We ran ωB97M-V//ωB97X-D3(BJ) on the polar dissociation of an isolated FeF(CO) molecule to Fe(CO)⁺ and F⁻ by electron impact (remark: not checked against measurements; unsure, as CCSD(T) disagrees) and found that its thermochemical threshold at 0 K is 8.78 eV.

When H2O adsorbed on a full inhibitor layer of (dimethylamino)trimethylsilane (bound by SiMe3(NMe2) + H* → SiC3H9* + C2H7N; 0.7 per nm²) on methylated amorphous SiO2 (a model of SiOCH), with 2.8 Si-CH3 and 1.4 OH per nm² (1.45 nm² cell) is calculated with HSE06-D3(BJ)//r²SCAN+rVV10 (remark: r2SCAN+rVV10 missed its lab check on layers' densities and losses; one patch of a glass that a learned potential made; the slab may have a lower form), the molecular adsorption energy (negative if bound) is -0.30 eV.

When a vacancy of N next to interstitial H in wurtzite AlN in P63mc (charge -1, spin 1/2, about C1 symmetry, nucleus: H with 2 Al at 1.64 to 1.65 Å, part of the defect, 3.28 Å from the atom with the most spin) is calculated with r²SCAN on HSE06 geometries, the A_iso(¹H) is 1.77 MHz, the ¹H dipolar hyperfine coupling T (A∥ = a_iso + 2T) is -2.88 MHz and the Voronoi spin population of the atom is 0.035 electrons.

We ran rev-vdW-DF2 on an ordered monolayer of the carboxylic acid C9H18O2 (R-COOH → RCOO* + ½ H2, R = octyl) on bare Mo(110) surface (remark: not checked against measurements; a small difference, which magnifies errors; at one density or more, a carboxylate has bent over, and binds through its carbon too) and found that its grafting energy per additional molecule between grafting densities of 3.58 and 4.09 nm⁻² (negative = favourable) is -2.4 eV and its grafting energy per additional molecule between grafting densities of 4.09 and 4.77 nm⁻² (negative = favourable) is -2.8 eV.

We ran B2GP-PLYP-D3(BJ)//ωB97X-D3(BJ) on gaseous CoI⁻ (quartet, anion of: cobalt monoiodide) (remark: the doublet is spin-contaminated, so the true gap may differ much; a ground state's spin is unsure) and found that its Eel(doublet) − Eel(quartet) is -0.13 eV.

We ran CCSD(T)//PBE0-D3(BJ) on the gas-phase reaction CH2CHCHCH2 → CH2CHCHCH + H (remark: not checked against measurements) and found that its enthalpy of reaction at 298 K is 466.6 kJ/mol.

When the aqueous conversion of [Cu(NO3)2(H2O)2]⁻ (tetrahedral, singlet, ligand bound by 2 O) to [Cu(NO3)2]⁻ (linear, singlet, ligand bound by 2 O) (balanced by liquid water; ligand, in any protonation state: nitrate) is calculated with r²SCAN-D4/SMD//B3LYP-D4 with no outer waters (remark: not checked against measurements), the ΔG° at 25 °C is -8.6 kJ/mol.

We ran rev-vdW-DF2 on CH2C(O)CHN(CH2)CH2O(ads) → CH2N(CH2)CHC(CH2)O(ads) + O(ads) on the Cu(111) surface and found that its C–O distance in the transition state, breaking bond is 2.11 Å, its magnitude of the TS imaginary frequency with the slab atoms held fixed is 176 cm⁻¹, its net adsorbate charge at the transition state from Bader analysis is -1.43 e and its change in forward activation energy on including zero-point energy is -0.04 eV.

When the reaction GeH4(g) + Cl* → GeH3* + HCl(g) (exchange with a surface group; the two bonds swap partners) at a surface Ge atom on Cl-covered Ge(110) (1.36 nm² cell) is calculated with rev-vdW-DF2//r²SCAN+rVV10 (remark: not checked against measurements; includes the strain of a crowded layer), the Ea from the adsorbed state is 2.25 eV and the transition state energy with respect to the isolated reactants is 1.99 eV.

When the antipolar Pbca polymorph of Hf0.5Zr0.5O2 co-substituted with gadolinium (6.25% of metal sites) and germanium (3.12% of metal sites) and compensated by oxygen vacancies (1.56% of oxygen sites) (stress-free, one quasi-random Zr15Hf14Gd2GeO63 cell) is calculated with PBEsol (remark: not checked against measurements), the energy relative to the polar orthorhombic Pca2_1 phase is -8.1 meV per formula unit.

We ran LDA on r²SCAN+rVV10 geometries on a slab model of the tetragonal ZrO2 (110) surface (P42/nmc, free-standing, 6 cation layers) (indexed on a 3.6 × 3.6 × 5.2 Å cell, with 1 × (O replaced by 2 F) on each face per 26 Å² cell) (remark: not checked against measurements) and found that its ΔE_bulk of the parent phase relative to the m-phase (P21/c) is 54.7 meV per cation.

We ran ωB97X-D3(BJ) on gaseous Co(CO)2(NO)(PH3)⁺ (doublet, cation of: dicarbonyl(nitrosyl)(phosphine)cobalt) and found that its shortest center-to-ligand Co-C distance is 1.937 Å, its center-to-ligand d_max(Co–C) is 1.964 Å, its Co–N distance is 1.810 Å, its Co–P distance is 2.345 Å, its C–Co–C valence angle is 98 deg and its smallest ∠(C–Co–N) is 100 deg.

When the aqueous conversion of [Y(NH3)(H2O)7]³⁺ (square antiprismatic, singlet) to [Y(NH3)(H2O)8]³⁺ (tricapped trigonal prismatic, singlet) (balanced by liquid water) is calculated with r²SCAN-D4/SMD//B3LYP-D4 with no outer waters (remark: not checked against measurements), the ΔG° at 25 °C is 15.1 kJ/mol.

When a free-standing 0.45 nm thick (110) film of MoSi2 in I4/mmm (2 atomic layers) is calculated with r2SCAN (remark: this method missed its lab check on elements' work functions), the WF is 4.13 eV.

We ran r²SCAN + SOC + Boltzmann transport with a constant mean free path on the yttrium telluride YTe2 in P4/nmm, no. 129 (r2SCAN structure) (remark: the same calculation in r2SCAN missed its lab check; without dispersion, so weakly bound layers or chains may lie too far apart; may not be converged; so anisotropic that a polycrystal's value can lie far from the mean; numerically unsure, as it hardly conducts in one direction) and found that its ordinary RH at 295 K (H ∥ a, low-field limit, negative if electron-like) is -24.8 ×10⁻¹⁰ m³/C, its low-field ordinary Hall coefficient RH at 295 K for B ∥ c is -0.068 ×10⁻¹⁰ m³/C and its ordinary ⟨RH⟩ (295 K, B → 0, orientation average) is -16.5 ×10⁻¹⁰ m³/C.

When the gas-phase reaction Ti(allyl)Cl3 → TiCl3 + allyl is calculated with PBE0-D3(BJ) (remark: not checked against measurements), the BDE_298 is 166.5 kJ/mol and the reaction entropy ΔSr (298 K, 1 bar) is 171 J/(mol K).

When SiC (polytype 3C, space group F-43m, dopant Sb, C-site dopant occupancy 3.12%, concentration 1.5×10²¹ cm⁻³) (periodic array of neutral dopants, at the undoped r2SCAN lattice, site symmetry -43m) is calculated with r2SCAN (remark: not checked against measurements), the mean Sb nearest-neighbour bond length is 2.307 Å, the Sb off-center displacement is 0.00 Å and the mean nearest-neighbour distance at the substitution site in the pristine host is 1.887 Å.

When an Au interstitial defect in monoclinic HfO2 in P2_1/c, no. 14 (net spin 1 μB at charge 0 and 0 μB at charge -1) is calculated with r2SCAN (remark: one charge is never the lowest (negative U); this method missed its lab check), the ε(0/1-) − Ev is 2.72 eV and the Ec − ε(0/1-) is 1.87 eV.

We ran LC-ωPBE-D3(BJ)/SMD//B3LYP-D4 on the wet-chemical oxidation of silicon by an aqueous NH3/H2O2 mixture as modeled at the Si-Si bond of the SiH2(SiH3)-SiH3 cluster (3 further explicit waters, etchant at 1 mol/L, its parts already together, multistep oxidation) (remark: this method missed its lab check) and found that its relative Gibbs energy of the pre-reactive complex (25 °C, separated reactants as zero) is 26.1 kJ/mol, its Gibbs energy of activation for TS1 measured from the separated reactants (Si-O formation and H transfer, 25 °C) is 67.3 kJ/mol, its relative Gibbs energy of the intermediate adduct (25 °C, separated reactants taken as zero) is 63.0 kJ/mol, its G(TS2) − G(separated reactants) at 25 °C (TS2: Si–O formation, Si–Si and O–O cleavage) is 106.4 kJ/mol and its product-complex free energy at 25 °C, referenced to the free reactants is -454.0 kJ/mol.

We ran harmonic transition-state theory on RPBE//rev-vdW-DF2 on the reaction TaI2* → TaI* + I* on Al-terminated Al3Ta(110) and found that its log₁₀ of the forward rate constant kf (s⁻¹) at 200 °C is 5.7, its log₁₀ of the forward rate constant kf (s⁻¹) at 300 °C is 6.8, its log₁₀ of the forward rate constant kf (s⁻¹) at 400 °C is 7.6 and its log10(k_rev/s⁻¹) at 300 °C, per site at unit coverages is 10.5.

We ran r²SCAN+rVV10 on O interstitial impurity inside a free-standing trigonal-prismatic (2H) MoTe2 monolayer and found that its q at EF = E_VBM + Eg/2 is 0.00 e.

When a Ga atom (neighbours O at 1.84, 1.86 and 1.90 Å; nearest metal Zn at 2.68 Å; 3.86 Å from the defect) with the most spin in its sphere at an O vacancy holding one H (charge 0; as H on metal; the missing O was bonded to 1 Ga and 3 Zn; nearest metals Ga at 1.8 Å, Zn at 2.0 Å, Zn at 2.0 Å, Zn at 2.6 Å and In at 3.3 Å) in a-InGaZnO (In:Ga:Zn = 1:3:6) is calculated with r2SCAN (remark: a learned potential made the glass; this form is never the stable one in HSE06), the s-projected atomic spin population (PAW sphere) is 0.109 electrons, the p-orbital spin population in the atom's PAW sphere is 0.109 electrons and the d-orbital spin population in the atom's PAW sphere is 0.008 electrons.

We ran LAK on r²SCAN geometries on an O atom (bonded to 3 In and 1 Zn; 3.46 Å from the defect) at interstitial H (charge -1; as a hydroxyl; nearest metals Zn at 2.3 Å, Zn at 2.4 Å, Ga at 2.7 Å, Zn at 2.7 Å and Ga at 2.7 Å) in a-InGaZnO (In:Ga:Zn = 2:2:1) (remark: such values missed their lab check; a learned potential made the glass; the structure isn't a minimum in HSE06; metals trap two of the electrons, and in HSE06 such forms are almost never as stable as charge +1) and found that its ¹⁷O quadrupolar coupling constant C_Q is -3.13 MHz.

When the vacancy-Si pair (Vac_Al–Si_Al) in sapphire (Al2O3) (charge -1, spin 1/2, about C1 symmetry, nucleus: O with 3 Al at 1.87 to 1.99 Å, with the most spin) is calculated with r²SCAN on HSE06 geometries (remark: in a test radical the isotropic part was over 25% off the all-electron value), the ¹⁷O Fermi contact term is -92.3 MHz and the anisotropic ¹⁷O hyperfine coupling constant b (A∥ = a + 2b) is -110 MHz.

We ran RPBE on RhAl in Pm-3m (remark: not checked against measurements) and found that its energy of formation of a Schottky defect per formula unit in the dilute limit is 1.52 eV, its antisite pair formation energy (non-interacting defects) is 5.09 eV, its formation energy of an Rh Frenkel pair (isolated vacancy and interstitial) is 7.39 eV and its formation energy of an Al Frenkel pair (isolated vacancy and interstitial) is 7.85 eV.

When ZrO2:Ba (Pca2₁, 3.12% cation-site substitution, 1.56% of O sites vacant for charge balance) ((001) film at 0% biaxial strain, one quasi-random Zr31BaO63 cell, lowest unconstrained path found for polarization reversal in 32 formula units) is calculated with r²SCAN+rVV10, the saddle-point volume per cation site is 34.32 Å³ and the computed VBM–CBM gap (at the transition state) is 4.23 eV.

When the reaction ScBr3* + AlI2* → AlBrI2* + ScBr2* on Al/Sc-terminated Al3Sc(111) is calculated with harmonic transition-state theory on RPBE//rev-vdW-DF2 (remark: the barrier may be too low, as DFT didn't follow the whole path), the log10 of the forward rate constant in site⁻¹ s⁻¹ at 200 °C and unit coverages is 5.7, the log10 of the forward rate constant in site⁻¹ s⁻¹ at 300 °C and unit coverages is 6.9, the log10 of the forward rate constant in site⁻¹ s⁻¹ at 400 °C and unit coverages is 7.7 and the log10(k_rev/s⁻¹) at 300 °C, per site at unit coverages is 12.8.

We ran PBE0-D3(BJ) on the gas-phase reaction Zr(SMe)4 → Zr(SMe)3 + SMe and found that its length of the Zr-S bond to the dissociating ligand before dissociation is 2.428 Å, its overall Wiberg-Mayer bond order between the leaving ligand and the rest of the complex is 1.07, its relaxed force constant of the dissociating bond is 188 N/m, its QTAIM charge of the leaving ligand in the reactant is -0.53 e and its vertical electronic dissociation energy (unrelaxed fragments) is 395 kJ/mol.

We ran rev-vdW-DF2 on the reaction Al(hfac)(CH3)2* → Al(CH3)2* + hfac* on Ru(0001) (hfac: hexafluoroacetylacetonate) (remark: this method missed its lab check; only an estimate, as no saddle converged; further bonds break past the saddle) and found that its forward activation barrier from the adsorbed reactant is 0.83 eV and its transition-state level on the energy profile, with the gas-phase reactant as zero is -1.91 eV.

We ran scalar-relativistic r²SCAN on the isolated neutral Al–Si diatomic system (lowest electronic state found, positive if the Si end is positive) and found that its μ at 0.125 Å separation is 0.59 D, its μ at 0.15 Å separation is 0.73 D, its μ at 0.2 Å separation is 0.77 D, its μ at 0.25 Å separation is 0.78 D, its μ at 0.3 Å separation is 0.69 D and its μ at 0.35 Å separation is 0.35 D.

We ran PBE0-D3(BJ)//ωB97X-D3(BJ) on the reaction ZrCl2Br(g) + e⁻ → ZrClBr⁺(g) + Cl(g) + 2e⁻ (remark: not checked against measurements) and found that its thermochemical threshold at 0 K is 12.37 eV.

We ran r²SCAN ΔSCF on an O atom (neighbours Zn at 2.03 Å (which has 3 O), Zn at 2.03 Å (5 O), Zn at 2.05 Å (4 O), Zn at 2.10 Å (4 O), Zn at 2.23 Å (5 O); 2.54 Å from the defect) at interstitial H (charge -1; as H on metal; nearest metals Zn at 1.6 Å, Zn at 1.7 Å, Zn at 2.4 Å, Zn at 2.6 Å and Zn at 3.1 Å) in amorphous In-Zn oxide (In:Zn = 1:5) (remark: not checked against measurements; a learned potential made the glass; usually not the lowest form at this charge; without the cell's charged background, about 0.2 eV higher per unit of positive charge) and found that its O 1s XPS binding energy shift vs. the mean over O atoms in the defect-free film is -0.48 eV.